Computed values

Sn<sub>4</sub>Te<sub>5</sub> [No. 164], S on the Te site (S<sub>Te</sub>) (site 1 of 3), 20% S-doped
functional: rev-vdW-DF2
density of states within about 0.4 eV of the Fermi level: 0.481 states/eV per atom

Chevrel-phase Mo<sub>6</sub>BiSe<sub>8</sub>, W on the Mo site (W<sub>Mo</sub>), 1 of 12 replaced
functional: HSE
remark: doubtful: the cells may differ in a second way, such as a distortion that only some of them made, so their differences needn't come from the stated change
density of states within about 0.4 eV of the Fermi level: 0.259 states/eV per atom

Nb<sub>7</sub>Mo<sub>5</sub> [No. 65]
functional: r2SCAN+rVV10
density of states within about 0.4 eV of the Fermi level: 0.805 states/eV per atom

Eu2O3 [C2/m], La substituting for Eu (site 3 of 3), 1 in 12
functional: GGA-PBEsol
density of states within about 0.4 eV of the Fermi level: 1.849 states/eV per atom
spin polarisation near the Fermi level: 100 %
net spin moment of the cell: 66 μB
largest spin moment on one atom: 6.092 μB

Sr<sub>2</sub>LaCu<sub>9</sub> [No. 12], neutral La on the Sr site (La<sub>Sr</sub>), 36-atom supercell
functional: HISS
density of states within about 0.4 eV of the Fermi level: 0.404 states/eV per atom

L21 MnCo<sub>2</sub>Sn, Cd on the Sn site (Cd<sub>Sn</sub>), 12.5% Cd-doped
functional: GGA-PBEsol
remark: doubtful
density of states within about 0.4 eV of the Fermi level: 0.545 states/eV per atom
spin polarisation near the Fermi level: 41.25 %

rhombohedral Mn<sub>5</sub>Al<sub>8</sub>, Co on the Mn site (Co<sub>Mn</sub>) (next to 6 Al and 6 Mn), 1 of 10 replaced
functional: GGA-PBEsol
density of states within about 0.4 eV of the Fermi level: 0.652 states/eV per atom
spin polarisation near the Fermi level: -8.57 %
net spin moment of the cell: 2.311 μB
largest spin moment on one atom: 1.088 μB

W3Mo5 [Pmm2], Nb substituting for Mo (site 3 of 5), 1 in 20
functional: SOGGA
density of states within about 0.4 eV of the Fermi level: 0.555 states/eV per atom

AuGa [No. 62], Pt on the Au site (Pt<sub>Au</sub>), 1 of 16 replaced
functional: r²SCAN
density of states within about 0.4 eV of the Fermi level: 0.245 states/eV per atom

SrAl [No. 63], neutral interstitial C (C<sub>i</sub>), 32-atom supercell
functional: r2SCAN+SOC
density of states within about 0.4 eV of the Fermi level: 0.631 states/eV per atom

MgPt2Zn2Ga2 [R-3m], neutral Ga vacancy, 28-atom cell
functional: GGA-PBEsol
density of states within about 0.4 eV of the Fermi level: 0.312 states/eV per atom

Rh<sub>5</sub>NiIn<sub>6</sub> [No. 10]
functional: optB88-vdW
density of states within about 0.4 eV of the Fermi level: 0.438 states/eV per atom